{"formula": "amorphous InGaZnO4 bearing 6.9 OH groups per square nanometer", "case": "Al atom (in AlCl; bonded to Cl, and to 3 O of the surface) of the adsorbed product of the step O-H* + O-AlCl2* → (O)2AlCl* + HCl (earlier: AlCl3 monomer binds at O-H and loses Cl as HCl), coverage 0.86 per nm²", "xc": "HSE06 ΔSCF on r2SCAN+rVV10 geometries", "remark": "not checked against measurements; one small patch, and a learned potential made the glass; the surface is metastable, as it has a lower form; the product may have lower forms", "core-level Al 2p3/2 binding-energy shift (relative to Al bonded to 3 Cl in gaseous AlCl3) [eV]": -4.30}